[r²SCAN+rVV10] a shorted capacitor of tetragonal (P4mm) BaTiO3 (001) between Rh-ended RhAl(001) electrodes, 17 cation planes thick, ending in BaO, CsCl-type RhAl strained to fit the film, abrupt single-domain model, at the interface that the polarization points away from (remark: not checked against measurements; the electrode is strained by up to 5.7%): distance along the interface normal from the film's last cations to the 1st electrode layer = 2.59 Å, Δz_buckling (first electrode layer) = 0.24 Å, QTAIM charge per unit area on the closer half of the electrode = 0.80 e/nm², average Bader charge of the film's outermost O atoms = -1.24 e, largest outward offset of the film's O from its terminal cation layer = 0.34 Å
[HSE06] alpha-quartz silicon dioxide, (Vac_O–Vac_Si) defect complex, charge -1, spin 1/2, about C1 symmetry, nucleus: O with 2 Si at 1.60 to 1.65 Å, 5.05 Å from the atom with the most spin: ¹⁷O A_iso = -12.7 MHz, electron–nuclear dipolar coupling constant T for ¹⁷O (A∥ = A_iso + 2T) = -3.48 MHz, ¹⁷O NQCC = -5.99 MHz, η_EFG = 0.05, Voronoi spin population of the atom = 0.018 electrons, s contribution to the site's PAW-sphere spin magnetisation = 0.002 electrons
[scalar-relativistic MP2] an isolated pair of neutral N and Mo atoms, lowest electronic state found, relative to the separate atoms (remark: not checked against measurements): interaction energy at a separation of 0.3 Å = 2383.2 eV, interaction energy at a separation of 0.35 Å = 1618.7 eV, interaction energy at a separation of 0.4 Å = 1137.1 eV, interaction energy at a separation of 0.45 Å = 824.0 eV, interaction energy at a separation of 0.5 Å = 612.0 eV, interaction energy at a separation of 0.6 Å = 349.4 eV
[CCSD(T)//ωB97X-D3(BJ)] the gas-phase dissociative electron attachment e⁻ + SiH2(OH2) → SiH2⁻ + H2O (remark: not checked against measurements): 0 K thermochemical threshold energy = -0.54 eV